Simulation summary

EAM (force field) gives AgCu5 (space group P4/mmm) (-0.75% uniaxial strain along [110]) a lowest zone-centre optic mode frequency (negative when imaginary) of 76.16 cm-1. DFT-r2SCAN predicts that Zr2BiSb (space group R3m) (-0.75% uniaxial strain along [0001]) has a lowest zone-centre optic mode frequency (negative when imaginary) of 105.9 cm-1.